First-principles data

Ga6Pt7Sc4 (#229) | r²SCAN | reflectance at 450 nm: 46 % | reflectance at 550 nm: 49 % | reflectance at 633 nm: 52 % | reflectance at 650 nm: 54 %
La8P3Se4F (#166) | r2SCAN+rVV10 | Re(ε) at 633 nm: 1.2 | dielectric loss factor ε″ at 633 nm wavelength: 1.7
NiCeNaS3 (#63) | r²SCAN | ΔHf: -1.47 eV/atom
BiLa2O5 (#14) | r²SCAN | ΔHf: -2.73 eV/atom
Cu8Mg3Sc (#156) | r²SCAN | colour parameter L*: 86 | CIELAB a* (+ red, − green): -1 | yellowness (b*): 5 | C*ab: 5
CaLaIrGe2 (C2/m) | r²SCAN | unscreened Drude plasma energy: 2.53 eV | minimum unscreened ħω_p over polarizations: 1.36 eV | lowest plasmon excitation energy: 14.06 eV | solar energy absorption of an opaque layer: 51 % | visible light transmittance of a 10 nm film: 35 % | spectral width of the indefinite-permittivity range: 0.00 eV
CrCaAs2O7 (#14) | r2SCAN+U shifted to the HSE06 gap | refractive index at 34° from [001] at a wavelength of 589 nm: 1.80 | refractive index at 589 nm for light polarized at 55° to a: 1.80 | refractive index at 589 nm for light polarized along b: 1.82
Pt4PdY2Si3 (#115) | r²SCAN | shortest Pt–Si distance: 2.29 Å | shortest Pd–Pt distance: 2.59 Å | shortest Y–Pt distance: 3.07 Å
BiYBa2O6 (#12) | r²SCAN | average Ba Bader charge: 1.59 e | average Y Bader charge: 2.21 e | average Bi Bader charge: 2.61 e | average O Bader charge: -1.33 e
Ag2NiRhO4 (P2/m) | r2SCAN+U | 11 component of the elastic stiffness tensor in Voigt notation: 208 GPa | 12 component of the elastic stiffness tensor in Voigt notation: 82.9 GPa | 13 component of the elastic stiffness tensor in Voigt notation: 103 GPa | 22 component of the elastic stiffness tensor in Voigt notation: 214 GPa | 23 component of the elastic stiffness tensor in Voigt notation: 103 GPa | 33 component of the elastic stiffness tensor in Voigt notation: 360 GPa
MoScCa2O6 (#12) | r2SCAN+U | energy above the hull (EAH): 14 meV per atom | volumetric mass density: 4.33 g/cm³
BiAgPd2 (#225) | r²SCAN | Re(ε) at 633 nm: 3.4 | dielectric loss factor ε″ at 633 nm wavelength: 10
PuAuBi2O8 (#2) | r²SCAN | average electron effective mass: 1.80 m_0
In4Au15Ag (#123) | r²SCAN | colour parameter L*: 87 | CIELAB a* (+ red, − green): 4 | yellowness (b*): 9 | C*ab: 10
Bi2YNa3Se6 (#12) | r2SCAN+rVV10 | Y 4d PDOS per atom integrated over occupied states: 1.7 | Bi 6s PDOS per atom integrated over occupied states: 2.0 | occupied Bi 6s band center relative to the valence band maximum: -9.89 eV | Bi 6p PDOS per atom integrated over occupied states: 2.2 | Se 4p PDOS per atom integrated over occupied states: 4.8 | occupied Se 4p band center relative to the valence band maximum: -1.84 eV
InVO8Se2 (#6) | HSE06 | computed Eg: 3.19 eV
SnGdO (#129) | r²SCAN | d(log moment)/d(log volume): 0.02 | B: 75.3 GPa
Bi2Mn2Ba2O (#194) | r2SCAN+rVV10 shifted to the HSE06 gap | RI at 589 nm (polarization ⊥ c): 4.44 | RI at 589 nm (along c): 3.33
CaLi6Cl8 (#225) | r²SCAN | computed Eg: 6.87 eV
RbTiSbO4 (P21/m) | r²SCAN | computed Eg^dir (with SOC): 3.64 eV
CsKNpF6 (P-31c) | r2SCAN+U | magnetic moment per atom: 0.33 μ_B/atom
InPtSr (#62) | r²SCAN | Pt 5d PDOS per atom integrated over occupied states: 9.3 | centroid of the occupied Pt 5d PDOS (EF = 0): -2.95 eV | In 5s PDOS per atom integrated over occupied states: 1.4 | centroid of the occupied In 5s PDOS (EF = 0): -5.56 eV | In 5p PDOS per atom integrated over occupied states: 2.3 | centroid of the occupied In 5p PDOS (EF = 0): -2.58 eV
PtRhSc2 (#225) | r²SCAN | volume-normalized absorption cross section of a small nanosphere in water (400–700 nm): 26 μm²/μm³ | volume-normalized absorption cross section of a small nanosphere in water (700–1350 nm): 6.2 μm²/μm³
Au9Ag2Sb (#123) | r²SCAN | mean Bader atomic volume of silver: 15.2 Å3 | mean Bader atomic volume of gold: 18.6 Å3 | mean Bader atomic volume of antimony: 19.2 Å3
PdNi2Sc (#123) | r²SCAN | mean Bader atomic volume of scandium: 9.5 Å3 | mean Bader atomic volume of nickel: 13.5 Å3 | mean Bader atomic volume of palladium: 17.6 Å3
TiMn3MgO8 (#12) | r2SCAN+U shifted to the HSE06 gap | refractive index n for 589 nm light polarised normal to (001): 2.09 | index of refraction for a-polarized light (589 nm): 2.33 | refractive index at 589 nm for light polarized along b: 2.38
Mn2Mg3O8 (#64) | r2SCAN+U shifted to the HSE06 gap | index of refraction for a-polarized light (589 nm): 2.25 | refractive index at 589 nm for light polarized along b: 2.17 | RI at 589 nm (along c): 2.17
C7H8N2O (#15) | r2SCAN+rVV10 | N 2p PDOS per atom integrated over occupied states: 3.7 | occupied N 2p band center relative to the valence band maximum: -4.80 eV
Y3P2Se (#139) | r²SCAN | unscreened Drude plasma energy: 4.37 eV | minimum unscreened ħω_p over polarizations: 4.13 eV | lowest plasmon excitation energy: 1.39 eV | transparency window width above the plasmon energy: 0.27 eV | solar energy absorption of an opaque layer: 59 % | visible light transmittance of a 10 nm film: 58 %
InCuSiS4 (#82) | r2SCAN shifted to the HSE06 gap | RI at 589 nm (polarization ⊥ c): 2.59 | RI at 589 nm (along c): 2.52
AgScC2O6 (#15) | HSE06 | computed Eg: 4.93 eV
CaGa3CmO7 (P21) | r²SCAN | Cm-site μ_spin magnitude (incl. SO coupling): 6.24 μB